## Ca2SnS3 (Immm)
hybrid DFT (HSE06) results
calculated E_g^dir: 1.98 eV
calculated band gap in the presence of spin-orbit coupling: 1.91 eV
calculated min. direct gap (incl. SOC): 1.92 eV

## Hf6RuZn (I4/mmm)
DFT (r2SCAN) results
average QTAIM atomic volume of Hf: 19.1 Å3
average QTAIM atomic volume of Ru: 24.3 Å3
average QTAIM atomic volume of Zn: 17.9 Å3

## Mg7In2 (P-31m)
DFT (r2SCAN) results
In 5s projected DOS at the Fermi level (states/eV per In atom): 0.089
In 5p projected DOS at the Fermi level (states/eV per In atom): 0.40

## C16H12Cl4CuN2O5 (P-1)
r2SCAN+rVV10 results
distance between the nearest hydrogen and oxygen atoms: 0.99 Å
distance between the nearest hydrogen and carbon atoms: 1.08 Å
distance between the nearest carbon and oxygen atoms: 1.23 Å
distance between the nearest nitrogen and carbon atoms: 1.33 Å
first-neighbor distance r(C–C): 1.36 Å
distance between the nearest carbon and chlorine atoms: 1.77 Å

## Hg2CdZnS4 (I-42m)
hybrid DFT (HSE06) results
calculated E_g^dir: 1.37 eV
calculated band gap in the presence of spin-orbit coupling: 1.36 eV
calculated min. direct gap (incl. SOC): 1.36 eV

## C16H19BrFeO3 (P21)
r2SCAN+rVV10 results
E above hull: 242 meV per atom
E_coh: 4.71 eV/atom
density: 1.77 g/cm³

## Y2IrB6 (Pbam)
DFT (r2SCAN) results
remark: metallic, and in good metals electrons carry most of the heat
K/G: 1.24
longitudinal wave velocity: 7.59 km s⁻¹
transverse sound velocity: 4.74 km s⁻¹
average elastic wave velocity v_m: 5.22 km s⁻¹
Debye temperature T_D: 704 K
minimum lattice thermal conductivity κ_min: 2.0 W m-1 K-1

## MgRhCu2 (P4/mmm)
DFT (r2SCAN) results
average QTAIM atomic volume of Mg: 5.0 Å3
average QTAIM atomic volume of Rh: 19.8 Å3
average QTAIM atomic volume of Cu: 14.0 Å3